Calculated properties

reactant-side complex (gas-phase protolysis, SiF$_4$ + HN(CH$_3$)$_2$ → SiF$_3$N(CH$_3$)$_2$ + HF), S = 0
functional: ωB97M-V//ωB97X-D3(BJ)
remark: not checked against measurements
298 K enthalpy referenced to the isolated reactants: -56.4 kJ/mol

amorphous In-Ga oxide (In:Ga = 1:1), In atom (bonded to 4 O; to 5 O without the defect; 2.15 Å from the defect) at an O vacancy with one H 3.0 Å away (charge +1; as H on metal; the missing O was bonded to 2 In and 2 Ga; the metals nearest to the vacant site are In at 2.2 Å, Ga at 2.4 Å, Ga at 2.4 Å, In at 2.8 Å and Ga at 3.4 Å)
functional: DFT-r2SCAN
remark: such values missed their lab check, which had only other elements; a learned potential made the glass
nuclear quadrupole interaction constant C_Q(¹¹⁵In): -137 MHz
electric-field-gradient (EFG) asymmetry η: 0.17

amorphous mixed oxide of indium, gallium and zinc in the atomic proportions 1:1:4, Zn atom (neighbours O at 2.07, 2.10, 2.13 and 2.27 Å; H at 1.67 Å; nearest metal In at 2.80 Å; 1.67 Å from the defect) at an O vacancy with one H 4.2 Å away (charge -1; as H on metal; the missing O was bonded to 1 In and 3 Zn; the metals nearest to the vacant site are Ga at 1.5 Å, In at 1.8 Å, Zn at 2.5 Å, Zn at 2.6 Å and Zn at 3.3 Å)
functional: DFT-r2SCAN
remark: not checked against measurements; a learned potential made the glass; metals trap two of the electrons, and in HSE06 such forms are almost never as stable as charge +1; without the cell's charged background, about 0.2 eV higher per unit of positive charge; with the core hole its sign may differ
initial-state contribution to the Zn 1s binding energy shift from the average over Zn atoms in the defect-free film: 0.54 eV
Zn 1s binding energy shift without final-state effects, relative to the same atom in the absence of the defect: 0.55 eV

α-quartz SiO$_2$(10$\bar{1}$0) bearing 7.6 vicinal Si-OH per nm², surface O atom (bonded to Si; accepting an H bond from N, accepting an H bond from O; 0.4 Å below the adsorbate-free surface's top heavy atom) beside reacted SiMe3(NMe2) (turned into C5H16NSi (with H from the slab, with no bond to the surface)), surface coverage 0.76 nm⁻²
functional: r2SCAN ΔSCF on r2SCAN+rVV10 geometries
remark: its lab check passed, but had no case like this; other products may be lower
O 1s BE (vs. E$_{vac}$ of the adsorbate-free surface, one-point calibration to experiment): 536.11 eV
O 1s binding energy shift relative to the substrate peak: -2.01 eV
O 1s XPS shift due to initial-state effects, measured from the substrate's own peak: -1.53 eV
final-state contribution to the O 1s core-level shift relative to the substrate peak: -0.48 eV

clean 4H-SiC(11$\bar{2}$0) surface, C atom (bonded to H and 2 C, and to C of the surface) of intact adsorbed aniline, surface coverage 0.93 nm⁻²
functional: PBEsol ΔSCF on r2SCAN+rVV10 geometries
remark: not checked against measurements
core-level C 1s binding-energy shift (relative to C bonded to H and 2 C in gaseous aniline, 1.39 and 1.39 Å from its heavy neighbours): 0.69 eV

bare Ru(0001), band of the symmetric C-H stretch of CH3 bonded to Al and Ru (one mode per cell) at the reacting site after the step AlMe3 → AlMe2* + Me*, 1.0 nm² cell
functional: r2SCAN+rVV10
remark: such values missed their lab check in r2SCAN+rVV10; the product may have lower forms
harm. freq.: 2921 cm⁻¹
anharmonic frequency (Morse estimate): 2788 cm⁻¹
ω$_{harm}$ (D in place of H): 2103 cm⁻¹

R3m phase of InGaZnO$_4$ with niobium impurities occupying 6.25% of the indium lattice sites (7.7×10²⁰ per cm³), crystal with Ga and Zn in separate layers, periodic array of neutral dopants, at the undoped r2SCAN lattice, a competing form, site symmetry m
functional: DFT-r2SCAN
remark: not checked against measurements
relative energy ΔE with respect to the lowest-energy configuration of site symmetry 3m: 0.08 eV
mean NN distance d$_{NN}$ of Nb: 2.161 angstrom
min. NN distance of Nb: 2.064 angstrom
longest bond length around Nb: 2.460 angstrom
magnitude of the Nb off-centring from the lattice site: 0.28 angstrom
net magnetic moment per dopant: 1 Bohr magnetons

Y/Nb co-substituted Pca2₁ HfO$_2$ (Y on 6.25% of cation sites, Nb on 6.25% of cation sites), film orientation (001), biaxial strain -2%, one Hf$_{28}$Y$_2$Nb$_2$O$_{64}$ SQS, switching path: uniform, via tetragonal
functional: r2SCAN+rVV10
remark: this method missed its lab check; real films switch at far lower fields
forward intrinsic coercive field (maximum-slope estimate from the switching path): 16.6 MV/cm
ideal coercive field from the steepest point of the switching energy profile, backward: 17.2 MV/cm

initially clean Mo(100) after adsorption of 10.1 Br atoms per nm², removal of one surface atom as MoBr4(g), lateral cell area of 0.79 nm²
functional: rev-vdW-DF2//r2SCAN+rVV10
remark: not checked against measurements; an upper bound; r2SCAN+rVV10's magnetism here may be an artefact
ΔE$_{removal}$ at the most favorable site found, with any ligands drawn from the surface: 5.51 eV

elementary step SiH$_2$I$_2$(ads) → SiH$_2$I(ads) + I(ads) on CH$_2$CHCH$_2$-precovered (2.9 nm⁻²) δ-Ni$_2$Si(100) with Ni termination, indexed in the b < a < c setting, simulation cell of 1.05 nm² in the surface plane
functional: harmonic transition-state theory on rev-vdW-DF2
remark: this method missed its lab check on clean surfaces' barriers; the layer rearranges into a higher form than its reference, and a lower one may exist; the barrier may be too high, as the path starts above the reactants' lowest state; the saddle has no imaginary mode on a rigid slab; the barrier may be too low, as DFT didn't follow the whole path
log10 of the backward rate constant in site⁻¹ s⁻¹ at 300 °C and unit coverages: -1.0

an N dangling bond (backed by two Ga and one Al) with added F near the interface of Si3N4 on the polar faces of Al0.25Ga0.75N, 1.1 Å into the Al0.25Ga0.75N from interface 2, the N face, (000-1), of Al0.25Ga0.75N against Si3N4
functional: DFT-r2SCAN
remark: one site in one model; a metastable level in HSE06; a lower structure may be missing; the carrier is trapped on other atoms nearby; the same calculation in HSE06 missed its lab check
(+1/0) charge transition level above the VBM of Al$_{0.25}$Ga$_{0.75}$N: 0.88 eV

gaseous MeCHO, name: acetaldehyde
functional: binary-encounter-Bethe (BEB) theory on G0W0 levels//ωB97X-D3(BJ)
remark: this method missed its lab check
total electron-impact ionization cross section at the peak: 6.66 Å²

parallel bilayer of CdI2-type ZnBr2 on SnSe2 with its upper layer shifted 5/6 of the cell's long diagonal from AbC CaB stacking, strain-matched to a common lattice, stacking letters run upward with anion sites capitalized, AbC AbC falls at 1/3
functional: r2SCAN+rVV10
remark: not checked against measurements
interlayer sliding energy measured from the AbC AbC registry: 39.82 meV per unit cell
vertical distance between the nearest atomic planes of adjacent layers: 3.624 angstrom
electrostatic potential of the top vacuum region relative to the bottom one: 59.2 mV

free-standing TiO$_2$ in the rutile structure (P42/mnm, (001) slab, thickness = 10 cation layers), 2×2 cell, 4 × (O → 2 F) on each face, 84 Å² cell
functional: r2SCAN on r2SCAN+rVV10 geometries
remark: not checked against measurements; these methods wrongly put other TiO2 phases below rutile
energy referenced to the bulk rutile-type (P42/mnm) phase and free HF and H$_2$O molecules at 0 K: -55.5 meV per cation

Ge–Si bond oxidation reaction between GeH(SiH$_3$)$_2$-SiH$_3$ (cluster representation of SiGe) and the aqueous H$_2$O$_2$/NH$_3$ system, 1 mol dm⁻³ preassociated etchant, 3 further water molecules treated explicitly, oxidation in more than one elementary step
functional: PBE0-D3(BJ)/SMD//B3LYP-D4
remark: this method missed its lab check
ΔG(separated reactants → reactant complex) at 25 °C: 31.8 kJ/mol
Gibbs free energy of the first transition state (Si-O bond formation) relative to the separated reactants at 25 °C: 59.0 kJ/mol
free energy of the intermediate before bond cleavage with respect to the isolated reactants at 25 °C: 51.6 kJ/mol
Gibbs energy of the second transition state relative to the separated reactants (Ge-O forms, Ge-Si breaks, O-O breaks and 2 H transfers, 25 °C): 71.6 kJ/mol
relative Gibbs energy of the post-reaction complex (25 °C, separated reactants as zero): -367.0 kJ/mol

β-phase Si$_3$N$_4$(0001) at coverages of 6.0 NH$_2$ nm⁻² and 6.0 NH nm⁻², reaction Ga-N-H* + SiH2I2 → Ga-N-SiH2I* + HI (next cycle's ligand exchange; following N-H* + GaMe3 → N-GaMe2* + CH4 and then N-GaMe2* + NH3 → N-GaMe(NH2)* + CH4 and then N-GaMe(NH2)* + NH3 → N-Ga(NH2)2* + CH4; the grafted Ga is bonded to one N and one NH2 of the surface), periodic cell with a 1.50 nm² cross section
functional: r2SCAN+rVV10
remark: this method missed its lab check on barriers; a higher saddle may lie on the way
transition-state energy above the adsorbed reactants: 1.45 eV
saddle-point energy relative to the reactant asymptote: -0.22 eV
reverse barrier from an intermediate: 1.46 eV
overall activation energy (maximum energy increase from any state to any later state, including desorption): 1.51 eV

Ge (germanium), P–Sn defect pair (PGe–SnGe), at the measured lattice, charge +1, C3v symmetry, local vibrational mode: the 2nd highest of 2
functional: DFT-PBEsol
vibrational wavenumber in the harmonic approximation using a cell with 64 sites and a single k point: 336 cm⁻¹

beta-gallium sesquioxide, Al–Zn defect pair (AlGa–ZnGa), charge 0, spin 1/2, on the Ga site with 4 O at a mean 1.84 Å and the Ga site with 6 O at a mean 2.00 Å, about C1 symmetry, nucleus: Ga with 4 O at 1.83 to 1.87 Å, 3.26 Å from the atom with the most spin
functional: PBEsol on HSE06 geometries
⁶⁹Ga quadrupolar coupling constant C$_Q$: 18.5 MHz
Voronoi atomic spin population ρ: -0.001 electrons

a-Ga-Zn-O (cation ratio Ga:Zn = 1:1), Ga atom (bonded to 4 O at 1.84 to 1.86 Å), undefected host, quenched structure no. 6
functional: r2SCAN with semicore states
remark: such values missed their lab check; a learned potential made the glass
C_Q (e²qQ/h) of ⁷¹Ga: 14.0 MHz

reaction Si(CH3)(N(CH3)2)* → N(CH3)2* + SiCH3* on W(110)
functional: r2SCAN+rVV10//rev-vdW-DF2
remark: not checked against measurements
energy of reaction with all species adsorbed separately: -0.64 eV

N_O substitutional defect in the Mo(110)/m-HfO$_2$(010)/Mo(110) heterostructure, site in the monoclinic-phase HfO$_2$ film with 3 Hf bonds, 4.4 Å from the electrode's outermost plane at interface 1, 9.4×10¹³ cm⁻²
functional: DFT-HSE06
remark: one site in one model; only its sign was checked against measurements
Δφ$_{bn}$ (positive if EWF rises): 0.26 eV

GaN (gallium mononitride), La atom occupying a Ga lattice site (LaGa), charge state +1, 1 unpaired electron, free-carrier scattering neglected, defect concentration 1×10²⁰ cm⁻³, directionally averaged
functional: HSE06 (partly with r2SCAN force constants) + T-matrix and Boltzmann transport
remark: the same calculation in r2SCAN missed its lab check on dopants that give free carriers; the defect's scattering is probably a little low; leaves out scattering by the defect's spin or reorientation; rough, as its electronic state depends on the k-points
lattice thermal conductivity at 300 K with defect scattering from force-constant changes only: 84.7 W m⁻¹ K⁻¹

a-Ga-Zn-O (cation ratio Ga:Zn = 2:1), O atom (neighbours Ga at 1.83 Å (which has 4 O), Ga at 1.88 Å (4 O), Zn at 2.06 Å (4 O); 2.06 Å from the defect) at an O vacancy (charge +2; the missing O was bonded to 3 Ga; nearest metals Ga at 2.1 Å, Ga at 2.1 Å, Ga at 2.6 Å, Ga at 2.8 Å and Zn at 2.9 Å)
functional: LAK on r2SCAN geometries
remark: such values missed their lab check; a learned potential made the glass
¹⁷O quadrupole coupling C_Q (eQV_zz/h): 5.79 MHz
electric-field-gradient (EFG) asymmetry η: 0.56

HfZrO4 [Cmmm], Mn on Zr's site
functional: DD-RSH-CAM
remark: less sure for a partly filled d or f shell; a charge may not be stable; the carriers may be the host's own; this method missed its lab check
(2+/3+) CTL above the VBM: 1.01 eV
(2+/3+) CTL below the CBM: 5.51 eV
(+/2+) CTL above the VBM: 1.04 eV
(+/2+) CTL below the CBM: 5.49 eV
(0/+) CTL above the VBM: 1.53 eV
(0/+) CTL below the CBM: 4.99 eV

Zr$_2$Si (dizirconium silicide) [I4/mcm], O–vacancy defect pair (O$_{i}$–V$_{Zr}$)
functional: RPBE + defect scattering theory
remark: not checked against measurements
isotropic average of the dilute-limit defect resistivity per at.%: 69.2 μΩ cm per at.%

SiH$_2$I$_2$* → SiH$_2$I* + I* on a RuSi(110) slab (CsCl type, Ru/Si-terminated) with a preadsorbed Cl coverage of 7.2 nm⁻², simulation cell of 0.97 nm² in the surface plane
functional: harmonic transition-state theory on optB88-vdW//rev-vdW-DF2
remark: the same calculation in rev-vdW-DF2 missed its lab check on clean surfaces' barriers; the layer rearranges into a higher form than its reference, and a lower one may exist; the surface itself rearranges; only an estimate, as no saddle converged
log10 of the backward rate constant in site⁻¹ s⁻¹ at 300 °C and unit coverages: 5.3

amorphous mixed oxide of indium, gallium and zinc in the atomic proportions 1:3:6, O atom (bonded to 1 Ga and 2 Zn; 3.94 Å from the defect) at an O vacancy holding one H (charge +1; as H on metal; the missing O was bonded to 1 Ga and 2 Zn; nearest metals Zn at 1.8 Å, Ga at 1.8 Å, Ga at 2.8 Å, Zn at 2.9 Å and Zn at 3.4 Å)
functional: HSE06 on r2SCAN geometries
remark: such values missed their lab check; a learned potential made the glass; the sign means little, as η is near 1
¹⁷O quadrupole coupling C_Q (eQV_zz/h): -4.33 MHz

a-HfO$_2$ functionalized with OH at 6.7 groups/nm², surface Hf atom (bonded to 6 O, and to F of the adsorbate; 1.8 Å below the adsorbate-free surface's top heavy atom) beside intact adsorbed TiF4, surface coverage 0.84 nm⁻²
functional: PBEsol ΔSCF on r2SCAN+rVV10 geometries
remark: its lab check passed, but had no case like this; one small patch, and a learned potential made the glass; partly dissociated, with a bond stretched by over 18%; its calibration, in a metal, may not carry over; a bond of the surface opens; less sure for a transition metal in a compound
Hf 4f7/2 BE (vs. E$_{vac}$ of the adsorbate-free surface, one-point calibration to experiment): 20.82 eV

a-ZrO$_2$/a-Al$_2$O$_3$ interface with a nearby oxygen vacancy, at a depth of 1.8 Å in amorphous ZrO$_2$ from interface 1
functional: TASK
remark: one site in one model; the glass itself may hold the carrier; a lower structure may be missing; the same calculation in HSE06 missed its lab check
+2/+1 trap level above the valence band edge of amorphous ZrO$_2$: 4.01 eV

amorphous In-Zn oxide (In:Zn = 2:1), Zn atom (bonded to 4 O; 2.76 Å from the defect) at interstitial H (charge +1; as a hydroxyl; nearest metals Zn at 2.4 Å, In at 2.6 Å, Zn at 2.8 Å, In at 2.9 Å and In at 2.9 Å)
functional: DFT-r2SCAN
remark: not checked against measurements; a learned potential made the glass; without the cell's charged background, about 0.2 eV higher per unit of positive charge; with the core hole its sign may differ
initial-state contribution to the Zn 1s binding energy shift from the average over Zn atoms in the defect-free film: -0.27 eV
Zn 1s binding energy shift without final-state effects, relative to the same atom in the absence of the defect: 0.20 eV

wurtzite ZnO co-doped with Na (4.17% of cation sites) and Ga (4.17% of cation sites), fully relaxed, one Zn$_{44}$Na$_2$Ga$_2$O$_{48}$ SQS, lowest unconstrained polarization switching pathway found for 48 f.u.
functional: DFT-r2SCAN
remark: not checked against measurements
ferroelectric switching barrier: 54.5 meV per formula unit

Hf$_{0.5}$Zr$_{0.5}$O$_2$ in the polar orthorhombic (Pca2₁) phase with anion-site N (3.12%) and compensating vacancies on 1.56% of the O sites, film orientation (001), biaxial strain 0%, one Hf$_{16}$Zr$_{16}$O$_{61}$N$_2$ SQS, switching path: uniform, via tetragonal
functional: DFT (LDA)
remark: not checked against measurements; the tetragonal structure is distorted
ferroelectric switching barrier: 50.7 meV per formula unit
energy of the switched state referenced to the as-built state, dopants staying on the same sites: 12.1 meV per formula unit
spontaneous polarization P$_s$ (half the switched charge along c): 51.9 μC/cm2